## Ti2PSn [P63/mmc]
DFT (r2SCAN) results
calculated band gap: 0.00 eV

## Hf2WCo3AlGe2 [Pm]
DFT (r2SCAN) results
calculated band gap: 0.00 eV